crystal & system & functional & remark & Ga 2p XPS binding energy shift vs. the mean over Ga atoms in the defect-free film [eV] \\
\hline
a-InGaZnO4 (cooling rate 270 K/ps) & Ga atom (with a share of the trapped electrons; neighbours O at 1.82, 1.90 and 1.93 Å; nearest metal In at 2.72 Å; 1.63 Å from the defect) at an O vacancy (charge 0; the missing O was bonded to 2 In and 1 Ga; nearest metals Ga at 1.6 Å, In at 1.7 Å, In at 2.5 Å, In at 3.5 Å and In at 3.5 Å) & LAK ΔSCF on r2SCAN geometries & not checked against measurements; a learned potential made the glass & -0.45 \\